Relaxed structures from a DFT study of interstitial O near the interface of amorphous Al2O3 on amorphous InGaZnO4

They can include metastable forms and reference structures, such as a clean host or a free molecule. Learned potentials proposed many of the starting structures, and made any amorphous part.

A periodic cell (Al52Ga20In20O159Zn20, charge -1, net moment 1 μB), relaxed in r2SCAN:
271
Lattice="11 0 0 0 11 0 0 0 25.6374" pbc="T T T"
O 7.585 9.536 0.244
O 9.837 4.824 0.271
Ga 8.238 3.737 0.446
In 2.625 4.048 0.392
Zn 3.625 0.609 0.632
O 5.774 7.19 0.615
Zn 6.998 0.352 0.749
O 10.951 10.673 0.766
O 1.49 7.838 1.008
O 5.972 3.281 1.139
In 3.692 7.554 1.065
In 9.419 9.253 1.103
Ga 5.841 5.348 1.17
O 3.937 5.41 1.28
In 0.017 6.292 1.333
O 7.796 5.322 1.518
O 3.333 9.888 1.502
O 3.379 2.288 1.649
Zn 10.905 3.165 1.578
Zn 1.436 9.727 1.581
O 9.086 2.633 1.717
O 1.089 4.602 2.145
O 5.725 0.369 2.323
O 0.802 1.536 2.331
Ga 5.426 2.212 2.511
O 9.589 7.575 2.541
O 8.761 10.771 2.509
Ga 10.42 0.504 2.965
O 6.146 5.742 3.101
O 4.235 7.849 3.087
Ga 2.437 1.984 3.247
Zn 8.316 6.02 3.25
O 0.366 9.816 3.414
In 4.229 10.021 3.424
Zn 8.662 2.912 3.566
O 0.948 6.801 3.599
O 6.924 2.187 3.782
O 4.42 2.8 3.959
Ga 1.347 4.965 3.99
Ga 10.689 8.129 3.97
In 7.334 0.046 4.125
Zn 4.846 4.727 4.065
O 2.873 0.448 4.166
Zn 2.763 7.267 4.201
O 9.25 4.581 4.313
In 5.912 7.466 4.408
O 9.974 1.528 4.513
O 1.652 3.139 4.453
O 5.949 9.527 4.484
O 3.124 5.386 4.643
O 7.856 6.953 5.04
Zn 1.537 10.28 4.971
O 2.863 8.9 5.159
Ga 5.655 2.462 5.429
O 8.678 10.076 5.49
Zn 0.011 3.034 5.606
O 6.098 4.287 5.62
O 10.609 8.166 5.773
O 0.769 4.978 5.897
O 6.629 1.006 5.98
In 8.191 5.007 6.038
O 5.03 6.925 6.225
In 2.723 4.022 6.343
In 9.696 0.593 6.44
O 4.112 2.329 6.611
In 8.627 8.289 6.626
O 0.761 10.782 6.708
Zn 0.222 6.575 6.753
O 9.661 2.687 7.041
In 3.752 8.334 6.959
Zn 2.688 0.96 7.066
O 1.416 2.53 7.155
O 4.102 10.436 7.319
Zn 5.562 5.405 7.387
O 9.337 6.345 7.415
O 1.665 7.715 7.639
In 6.302 10.859 7.644
O 7.004 8.865 7.838
O 7.361 4.454 7.873
Ga 0.753 9.339 7.876
O 3.91 4.524 8.02
O 8.404 0.433 8.135
In 8.035 2.559 8.508
Ga 4.371 2.732 8.524
O 10.063 9.061 8.624
O 6.03 1.876 8.665
In 0.202 3.062 8.78
O 3.265 1.204 9.136
Zn 8.501 5.521 9.061
O 4.112 8.372 9.069
Ga 3.819 10.275 9.221
O 5.853 6.151 9.271
O 1.883 9.806 9.344
O 10.876 1.169 9.619
O 9.398 3.811 9.648
Zn 2.209 7.661 9.61
In 6.23 8.176 9.655
O 5.629 10.409 9.846
O 1.684 3.881 9.985
In 9.313 10.903 9.958
Zn 1.58 0.55 10.132
Ga 9.951 7.896 10.128
O 8.281 7.072 10.239
Ga 4.65 5.285 10.336
O 4.532 3.421 10.36
O 0.46 6.932 10.386
Zn 6.065 1.29 10.561
O 8.027 1.475 10.6
O 3.168 6.424 10.77
Ga 2.875 2.978 11.156
O 9.757 9.367 11.298
In 1.247 5.333 11.565
O 2.188 1.381 11.726
In 9.196 2.813 11.675
O 3.378 9.347 11.847
O 5.424 5.912 12.011
Zn 7.509 6.241 11.956
Ga 4.217 7.498 11.985
O 5.89 8.472 11.96
O 10.956 3.692 12.157
O 5.219 1.218 12.265
O 8.134 4.501 12.385
Zn 5.023 10.317 12.351
O 2.866 4.221 12.491
O 10.161 1.113 12.805
Ga 0.985 1.269 13.098
Ga 9.813 8.887 13.08
O 8.313 7.71 13.197
Ga 2.301 9.112 13.345
Zn 4.363 4.861 13.428
O 0.573 8.24 13.414
O 3.272 7.327 13.524
Ga 5.952 2.019 13.708
O 0.661 5.557 13.656
O 7.806 2.168 13.806
Ga 6.709 8.415 13.755
Al 0.035 3.96 13.901
O 5.894 3.827 14.021
O 1.537 10.741 13.957
Al 7.79 4.035 14.051
O 6.289 10.173 14.057
O 1.064 2.604 14.337
Al 0.704 6.94 14.644
O 9.519 9.895 14.563
In 9.331 1.028 14.79
O 9.511 3.842 14.826
O 7.5 5.547 15.026
O 3.126 9.203 15.12
O 5.77 7.578 15.208
Al 3.684 7.478 15.331
O 5.359 1.417 15.396
O 4.168 5.662 15.351
O 10.249 7.193 15.585
Al 1.966 10.406 15.698
Al 6.233 10.896 15.67
Al 5.87 5.633 15.825
O 2.015 6.732 15.761
O 3.107 3.367 15.872
Al 8.692 6.437 16.035
Al 9.862 8.934 16.018
Al 1.418 2.499 16.111
Al 2.519 5.021 16.131
O 7.881 0.238 16.233
O 2.255 0.976 16.336
O 8.233 8.197 16.337
O 10.568 1.851 16.386
Al 4.626 2.71 16.443
O 0.739 4.23 16.389
O 0.471 9.639 16.408
Al 9.885 3.537 16.673
O 5.789 4.048 16.791
O 5.568 9.716 16.782
Al 6.555 8.181 16.911
O 8.127 2.737 17.196
O 8.962 5.092 17.181
O 4.014 7.641 17.282
O 6.696 6.352 17.351
Al 7.344 4.243 17.613
O 2.744 10.119 17.695
Al 7.964 1.095 17.784
Al 4.228 9.289 17.839
O 4.308 1.856 17.94
O 2.647 5.192 17.898
O 1.561 2.512 18.149
Al 1.003 9.543 18.126
Al 2.647 1 18.184
Al 2.806 6.863 18.349
Al 1.175 4.298 18.517
O 6.539 0.477 18.641
O 10.307 3.444 18.552
O 1.421 7.899 18.551
O 10.242 9.049 18.631
O 6.843 8.468 18.68
O 9.388 0.786 18.785
Al 10.941 1.781 18.807
O 0.127 5.712 18.817
O 0.904 0.175 18.895
Al 7.266 6.755 19.113
Al 9.508 4.998 19.244
O 7.548 4.634 19.323
Al 10.745 7.381 19.282
O 8.986 6.773 19.37
Al 5.13 1.41 19.465
O 4.635 9.276 19.599
Al 9.557 10.278 19.703
Al 6.461 9.902 19.777
O 3.373 0.768 19.916
O 3.517 6.75 19.964
O 1.847 4.284 20.329
O 5.989 6.308 20.251
O 5.984 2.715 20.402
O 8.058 10.165 20.523
O 0.491 1.884 20.591
Al 6.169 4.546 20.711
Al 4.953 7.7 20.724
Al 1.067 0.152 20.773
O 2.1 9.665 20.809
O 5.6 0.241 20.866
O 9.87 4.677 21.004
Al 3.006 5.444 21.02
O 0.204 7.381 20.993
Al 3.817 10.313 21
O 10.524 10.322 21.131
O 6.343 8.68 21.407
Al 1.336 3.071 21.539
O 4.415 4.499 21.547
Al 1.75 8.124 21.745
Al 6.574 1.538 21.764
Al 0.204 5.739 21.878
O 8.254 2.115 22.035
O 3.772 8.373 21.959
Al 8.81 3.85 22.134
Al 7.671 9.574 22.141
O 7.277 4.765 22.154
O 2.015 6.336 22.177
O 2.752 2.397 22.443
O 1.155 0.275 22.583
O 0.702 4.139 22.752
O 3.958 10.906 22.811
Al 4.192 3.328 22.857
Al 10.73 10.128 22.909
O 7.029 0.039 23.003
O 9.144 9.06 23.026
O 5.665 2.366 23.07
Al 2.574 0.844 23.315
O 10.177 6.053 23.317
O 5.253 6.435 23.289
O 0.862 8.65 23.337
Al 4.349 7.855 23.536
Al 6.748 5.686 23.599
Al 8.765 1.722 23.753
O 9.4 3.43 23.769
Al 5.437 10.806 23.793
Al 9.407 7.5 23.879
O 10.104 0.576 24.059
O 7.706 7.104 24.215
O 5.479 9.084 24.233
Al 10.863 4.455 24.356
O 4.104 3.494 24.613
O 3.069 7.757 24.681
Al 1.296 7.538 24.784
Al 5.825 2.743 24.95
O 6.762 4.464 24.88
O 2.142 0.686 24.985
O 7.635 1.959 25.144
O 1.18 5.656 25.102
O 5.283 0.862 25.214
Al 6.682 8.207 25.202
Al 0.431 1.037 25.297
O 0.637 2.875 25.345
O 10.297 7.826 25.378

A periodic cell (Al52Ga20In20O159Zn20, charge -2), relaxed in r2SCAN:
271
Lattice="11 0 0 0 11 0 0 0 25.6374" pbc="T T T"
O 9.998 4.572 0.231
O 0.295 9.956 0.209
O 7.623 9.39 0.263
In 2.686 3.924 0.432
O 5.611 7.181 0.429
Ga 8.398 3.651 0.547
Zn 3.633 0.613 0.632
Zn 6.862 0.04 0.863
Ga 5.858 5.313 0.99
O 5.907 3.2 1.138
In 0.143 6.12 1.097
In 3.592 7.451 1.091
O 1.452 7.803 1.148
In 9.478 9.081 1.09
O 7.715 5.209 1.239
O 3.974 5.334 1.349
Zn 0.002 3.021 1.468
O 3.335 9.949 1.619
O 0.459 1.005 1.7
O 3.16 2.212 1.681
Zn 1.464 9.807 1.828
O 9.156 2.524 1.859
O 1.005 4.497 2.232
O 8.689 10.626 2.44
O 5.781 0.313 2.489
O 9.594 7.432 2.496
Ga 5.73 2.175 2.573
Ga 10.239 0.492 2.947
Zn 8.23 5.872 2.984
O 6.2 5.833 3.121
O 4.211 7.825 3.096
O 0.248 9.773 3.415
Ga 2.796 2.055 3.451
In 4.175 9.956 3.536
Zn 8.803 2.957 3.675
O 1.001 6.755 3.72
O 7.075 2.171 3.88
O 4.548 2.749 3.917
Ga 10.655 7.991 3.933
Zn 4.882 4.768 3.961
Ga 1.311 4.913 4.006
In 7.303 10.976 4.194
O 2.813 0.427 4.273
O 9.236 4.692 4.279
Zn 2.804 7.2 4.259
O 1.636 3.049 4.429
In 5.933 7.44 4.436
O 10.074 1.491 4.505
O 3.139 5.276 4.636
O 5.892 9.5 4.618
Zn 1.424 10.194 4.974
O 7.854 7.041 5.157
O 2.837 8.889 5.172
Ga 5.713 2.498 5.501
O 8.691 10.1 5.517
O 6.098 4.311 5.609
Zn 0.118 2.96 5.689
O 10.62 8.17 5.746
O 0.793 4.926 5.934
O 6.613 0.994 6.02
In 8.188 5.116 6.001
O 4.966 6.889 6.233
In 2.766 4.077 6.4
In 9.726 0.577 6.481
O 4.133 2.365 6.606
Zn 0.249 6.579 6.718
In 8.664 8.307 6.673
O 0.769 10.775 6.733
Zn 2.735 0.946 7.02
In 3.766 8.35 6.97
O 9.718 2.643 7.053
O 1.488 2.533 7.197
O 4.116 10.439 7.334
Zn 5.589 5.409 7.398
O 9.401 6.355 7.446
O 1.682 7.716 7.646
In 6.319 10.861 7.696
O 7.416 4.466 7.842
O 7.031 8.877 7.885
Ga 0.773 9.339 7.908
O 3.943 4.525 8.085
O 8.414 0.443 8.169
In 8.063 2.578 8.518
Ga 4.369 2.723 8.564
O 10.073 9.068 8.629
O 6.048 1.908 8.68
In 0.235 3.055 8.806
O 3.283 1.196 9.132
Zn 8.552 5.522 9.055
O 4.136 8.375 9.085
Ga 3.834 10.273 9.243
O 5.873 6.141 9.277
O 1.903 9.798 9.365
O 10.902 1.15 9.602
Zn 2.219 7.647 9.618
O 9.436 3.814 9.661
In 6.25 8.165 9.681
O 5.64 10.434 9.864
O 1.694 3.882 10.024
In 9.319 10.932 10.006
Zn 1.608 0.555 10.13
Ga 9.958 7.901 10.133
O 8.295 7.068 10.244
Ga 4.652 5.282 10.331
O 4.53 3.413 10.403
O 0.463 6.931 10.389
Zn 6.081 1.322 10.582
O 8.042 1.518 10.614
O 3.173 6.417 10.775
Ga 2.877 2.99 11.219
O 9.759 9.371 11.303
In 1.215 5.327 11.592
O 2.198 1.373 11.732
In 9.222 2.831 11.725
O 3.388 9.354 11.847
O 5.43 5.919 12.008
Zn 7.518 6.257 11.967
Ga 4.224 7.503 11.981
O 5.902 8.477 11.954
O 10.985 3.665 12.246
O 5.208 1.232 12.269
O 8.137 4.518 12.384
Zn 5.024 10.327 12.358
O 2.854 4.241 12.54
O 10.151 1.063 12.786
Ga 0.973 1.233 13.088
Ga 9.822 8.918 13.096
O 8.319 7.739 13.199
Zn 4.367 4.896 13.445
O 0.577 8.263 13.411
Ga 2.318 9.116 13.359
O 3.294 7.337 13.525
O 0.603 5.604 13.626
Ga 5.946 2.037 13.709
O 7.801 2.17 13.769
Ga 6.713 8.429 13.764
O 5.9 3.844 14.021
Al 0.106 3.978 14.031
Al 7.792 4.045 14.048
O 6.282 10.187 14.047
O 1.552 10.73 13.975
O 1.08 2.534 14.331
Al 0.688 6.965 14.642
O 9.533 9.921 14.583
In 9.334 1.061 14.797
O 9.491 3.784 14.816
O 7.51 5.564 15.019
O 3.155 9.214 15.121
O 5.782 7.587 15.213
Al 3.687 7.491 15.349
O 5.354 1.437 15.393
O 4.176 5.684 15.365
O 10.239 7.213 15.591
O 2.015 6.76 15.729
Al 1.993 10.405 15.732
Al 6.222 10.911 15.664
Al 5.881 5.649 15.829
O 3.121 3.404 15.87
Al 9.873 8.952 16.036
Al 1.455 2.517 16.093
O 0.718 4.263 16.118
Al 2.501 5.056 16.126
Al 8.677 6.468 16.052
O 7.869 0.266 16.213
O 2.283 0.995 16.33
O 8.231 8.231 16.345
O 10.593 1.863 16.432
O 0.49 9.626 16.428
Al 4.629 2.732 16.451
Al 9.885 3.558 16.653
O 5.801 4.065 16.79
O 5.562 9.726 16.763
Al 6.549 8.201 16.918
O 8.135 2.747 17.174
O 8.973 5.106 17.16
O 4.029 7.642 17.309
O 6.721 6.361 17.352
Al 7.361 4.252 17.61
O 2.741 10.123 17.657
Al 7.934 1.11 17.775
O 4.308 1.886 17.944
O 2.607 5.232 17.894
Al 4.233 9.309 17.85
O 1.576 2.581 18.085
Al 2.649 1.026 18.181
Al 1.035 9.541 18.157
O 10.337 3.482 18.499
Al 2.889 6.867 18.464
O 6.519 0.502 18.63
Al 1.226 4.314 18.648
O 1.479 7.902 18.624
O 9.373 0.786 18.742
Al 10.926 1.79 18.686
O 6.826 8.481 18.675
O 10.272 9.055 18.651
O 0.911 0.216 18.842
O 0.151 5.721 18.843
Al 7.262 6.796 19.125
Al 9.518 5.004 19.241
O 7.584 4.592 19.321
O 8.989 6.779 19.34
Al 10.76 7.389 19.308
Al 5.114 1.403 19.476
O 4.605 9.391 19.566
Al 9.519 10.291 19.679
Al 6.391 9.878 19.798
O 3.36 0.798 19.907
O 3.622 6.691 20.07
O 1.942 4.27 20.341
O 6.069 6.27 20.307
O 5.967 2.722 20.409
O 0.474 1.948 20.489
O 8.021 10.151 20.489
Al 6.225 4.506 20.708
Al 1.004 0.227 20.752
O 2.004 9.731 20.78
O 5.611 0.263 20.882
O 9.903 4.68 20.977
O 0.152 7.423 21.026
Al 3.765 10.291 20.978
Al 3.025 5.432 21.142
Al 5.026 7.492 21.135
O 10.449 10.422 21.122
O 6.33 8.7 21.412
Al 1.345 3.051 21.51
Al 6.617 1.535 21.739
O 4.45 4.49 21.687
Al 1.675 8.2 21.761
Al 0.203 5.77 21.928
O 8.253 2.174 22.026
O 3.682 8.526 21.953
Al 7.672 9.588 22.13
Al 8.855 3.927 22.167
O 7.265 4.769 22.186
O 1.994 6.412 22.173
O 2.754 2.363 22.372
O 1.055 0.431 22.56
O 0.794 4.165 22.707
O 3.929 10.942 22.807
Al 4.193 3.208 22.882
O 5.146 6.75 22.934
Al 10.641 10.242 22.904
O 7.089 0.06 23
O 9.114 9.038 23.013
O 5.644 2.203 23.095
O 10.07 5.997 23.248
Al 2.524 0.856 23.312
O 0.81 8.863 23.287
Al 6.525 5.758 23.489
Al 4.182 8.114 23.591
Al 8.801 1.761 23.743
O 9.565 3.368 23.673
Al 5.452 10.952 23.742
Al 9.34 7.432 23.811
O 7.594 7.093 24.118
O 10.025 0.518 24.166
O 5.465 9.201 24.217
Al 0.058 4.175 24.381
O 4.008 3.174 24.636
O 6.194 4.604 24.743
O 2.908 8.088 24.762
O 2.207 0.514 24.971
Al 5.825 2.745 24.976
Al 1.107 8.44 25.023
O 7.675 2.231 25.085
Al 6.621 8.207 25.126
O 1.358 5.258 25.172
O 5.408 0.804 25.321
O 0.691 2.628 25.252
O 10.296 7.681 25.302
Al 0.494 0.818 25.445

A periodic cell (Al52Ga20In20O159Zn20, charge -2), relaxed in r2SCAN:
271
Lattice="11 0 0 0 11 0 0 0 25.6374" pbc="T T T"
O 10.012 4.631 0.31
O 7.587 9.475 0.258
In 2.666 4.005 0.425
O 5.712 7.168 0.511
Zn 3.62 0.589 0.643
Ga 8.429 3.601 0.589
O 10.84 10.719 0.809
Zn 6.88 0.138 0.978
Ga 5.888 5.279 1.03
O 1.471 7.843 0.981
O 5.905 3.199 1.127
In 3.678 7.495 1.127
In 9.4 9.19 1.15
O 3.974 5.363 1.295
In 0.012 6.248 1.308
O 7.735 5.107 1.354
Zn 0.068 3.134 1.569
Zn 1.35 9.731 1.616
O 3.228 9.968 1.642
O 3.375 2.222 1.729
O 9.284 2.436 1.854
O 1.181 4.609 2.139
O 0.855 1.456 2.366
O 5.606 0.332 2.49
Ga 5.346 2.209 2.523
O 9.506 7.475 2.507
O 8.571 10.759 2.46
Ga 10.232 0.645 2.774
O 6.12 5.889 3.106
Zn 8.142 5.889 3.086
O 4.168 7.891 3.117
Ga 2.409 1.956 3.32
O 0.188 9.764 3.341
O 0.906 6.787 3.58
In 4.088 10.025 3.571
Zn 8.655 2.922 3.651
O 6.902 2.211 3.757
Ga 10.573 8.052 3.94
O 4.405 2.85 3.992
Zn 4.841 4.796 3.981
Ga 1.342 4.977 4.001
In 7.233 0.045 4.175
Zn 2.716 7.274 4.237
O 9.208 4.639 4.264
In 5.896 7.496 4.448
O 2.762 0.515 4.47
O 9.935 1.515 4.479
O 1.614 3.164 4.452
O 5.818 9.562 4.649
O 3.111 5.401 4.652
Zn 1.276 10.182 4.919
O 7.845 7.028 5.092
O 2.753 8.936 5.162
Ga 5.706 2.561 5.416
O 8.603 10.075 5.485
Zn 0.051 3.003 5.631
O 6.115 4.377 5.596
O 10.592 8.177 5.739
O 0.775 4.998 5.932
O 6.67 1.096 6.005
In 8.192 5.109 6.008
O 4.96 6.962 6.249
In 9.649 0.594 6.395
In 2.742 4.085 6.375
Zn 2.807 0.969 6.556
O 4.177 2.404 6.607
In 8.624 8.312 6.648
O 0.652 10.774 6.676
Zn 0.24 6.62 6.761
O 9.719 2.671 7.041
In 3.724 8.41 6.956
O 1.503 2.49 7.115
O 4.09 10.525 7.288
Zn 5.569 5.443 7.383
O 9.368 6.383 7.431
In 6.322 10.903 7.644
O 1.654 7.78 7.652
O 7.396 4.488 7.852
O 7.011 8.912 7.863
Ga 0.747 9.409 7.909
O 8.419 0.459 8.132
O 3.93 4.55 8.052
In 8.061 2.59 8.487
Ga 4.372 2.733 8.526
O 6.06 1.91 8.656
In 0.26 3.024 8.742
O 10.06 9.082 8.653
Zn 8.549 5.53 9.052
O 4.099 8.466 9.056
Ga 3.818 10.388 9.191
O 3.347 1.277 9.307
O 5.859 6.206 9.258
O 1.886 9.872 9.347
O 9.448 3.813 9.619
Zn 2.232 7.73 9.63
O 10.874 1.197 9.687
In 6.208 8.227 9.659
O 5.639 10.453 9.84
O 1.733 3.846 9.967
In 9.315 10.903 9.95
Ga 9.974 7.897 10.146
Zn 1.596 0.598 10.163
Ga 4.678 5.309 10.325
O 8.315 7.062 10.25
O 4.608 3.452 10.364
O 0.499 6.951 10.396
Zn 6.071 1.343 10.558
O 8.043 1.482 10.608
O 3.2 6.455 10.759
Ga 2.95 2.935 11.131
O 9.779 9.377 11.311
In 1.302 5.316 11.532
In 9.251 2.812 11.64
O 2.214 1.38 11.778
Zn 7.539 6.231 11.947
O 5.904 8.5 11.948
O 3.387 9.35 11.877
O 5.458 5.934 12.009
Ga 4.238 7.512 11.996
O 10.998 3.694 12.136
O 5.239 1.245 12.275
Zn 5.032 10.344 12.332
O 8.176 4.489 12.383
O 2.919 4.213 12.452
O 10.194 1.142 12.848
Ga 1.02 1.27 13.146
Ga 9.838 8.886 13.087
O 8.331 7.715 13.197
Zn 4.385 4.879 13.424
O 0.601 8.24 13.425
Ga 2.323 9.117 13.378
O 3.312 7.314 13.542
O 0.704 5.553 13.635
Ga 5.97 2.039 13.723
Ga 6.726 8.424 13.744
O 7.822 2.172 13.844
Al 0.07 3.96 13.875
O 5.922 3.85 14.027
O 6.309 10.181 14.047
O 1.554 10.738 14.009
Al 7.833 4.031 14.051
O 1.114 2.634 14.356
Al 0.74 6.925 14.637
O 9.556 9.892 14.574
In 9.35 1.029 14.812
O 9.563 3.846 14.826
O 7.541 5.537 15.032
O 3.155 9.193 15.139
O 5.809 7.574 15.208
O 5.377 1.421 15.406
O 4.206 5.66 15.378
Al 3.715 7.47 15.354
O 10.28 7.172 15.576
Al 6.253 10.896 15.662
Al 5.911 5.613 15.829
O 2.044 6.725 15.759
Al 2.002 10.392 15.75
O 3.142 3.379 15.912
Al 8.724 6.426 16.046
Al 9.903 8.914 16.013
Al 1.46 2.508 16.131
O 7.9 0.222 16.236
Al 2.564 5.039 16.176
O 8.275 8.187 16.348
O 2.288 0.981 16.353
O 10.616 1.851 16.396
O 0.503 9.606 16.445
Al 4.653 2.7 16.473
O 0.786 4.237 16.45
Al 9.928 3.534 16.678
O 5.828 4.032 16.808
O 5.592 9.713 16.765
Al 6.584 8.183 16.901
O 8.169 2.71 17.168
O 8.994 5.077 17.185
O 4.06 7.635 17.314
O 6.736 6.345 17.356
Al 7.393 4.207 17.618
O 2.763 10.105 17.681
Al 7.978 1.078 17.788
O 2.699 5.215 17.943
Al 4.267 9.298 17.852
O 4.33 1.841 17.963
Al 2.667 0.991 18.207
O 1.593 2.508 18.176
Al 1.05 9.509 18.169
Al 1.213 4.301 18.52
Al 2.923 6.862 18.464
O 10.326 3.427 18.561
O 1.496 7.868 18.62
O 6.559 0.48 18.655
O 6.884 8.48 18.664
O 10.293 9.016 18.671
O 9.413 0.759 18.771
Al 10.961 1.767 18.798
O 0.147 5.695 18.832
O 0.927 0.167 18.896
Al 7.291 6.793 19.101
O 7.615 4.522 19.334
Al 9.531 4.971 19.257
Al 10.78 7.354 19.305
O 9.003 6.746 19.378
Al 5.139 1.366 19.489
O 4.66 9.354 19.57
Al 9.57 10.258 19.701
Al 6.448 9.863 19.795
O 3.385 0.754 19.94
O 3.626 6.704 20.087
O 6.081 6.234 20.247
O 1.886 4.276 20.34
O 5.979 2.685 20.425
O 8.068 10.159 20.516
O 0.485 1.874 20.597
Al 6.238 4.479 20.686
Al 1.067 0.149 20.78
O 2.072 9.655 20.777
O 5.633 0.224 20.903
O 9.912 4.679 21.019
O 0.212 7.366 21.021
Al 3.826 10.248 20.993
Al 3.034 5.399 21.099
Al 5.08 7.469 21.088
O 10.518 10.32 21.142
O 6.397 8.666 21.406
Al 1.351 3.055 21.529
O 4.444 4.449 21.641
Al 1.755 8.133 21.741
Al 6.608 1.515 21.764
Al 0.231 5.737 21.908
O 8.262 2.14 22.028
O 3.762 8.496 21.961
Al 8.84 3.867 22.139
Al 7.714 9.579 22.143
O 7.286 4.746 22.162
O 2.046 6.362 22.207
O 2.742 2.325 22.403
O 1.16 0.237 22.594
O 0.794 4.155 22.753
Al 4.187 3.205 22.873
O 5.255 6.684 22.858
Al 10.733 10.1 22.913
O 3.99 10.912 22.855
O 7.113 0.049 23.028
O 9.163 9.02 23.033
O 5.66 2.239 23.112
Al 2.577 0.802 23.334
O 10.194 6.029 23.341
O 0.888 8.636 23.359
Al 6.6 5.728 23.489
Al 4.323 8.012 23.547
Al 8.792 1.749 23.739
O 9.517 3.409 23.706
Al 5.497 10.891 23.803
Al 9.371 7.45 23.888
O 10.1 0.557 24.046
O 7.636 7.079 24.145
O 5.511 9.142 24.23
Al 10.948 4.394 24.364
O 3.985 3.249 24.627
O 3.115 7.722 24.712
O 6.266 4.595 24.755
Al 1.335 7.498 24.771
O 2.136 0.542 24.998
Al 5.826 2.759 24.985
O 7.702 2.183 25.123
O 1.23 5.645 25.091
Al 6.676 8.197 25.18
O 5.392 0.807 25.328
Al 0.438 0.984 25.27
O 0.737 2.787 25.312
O 10.235 7.777 25.398
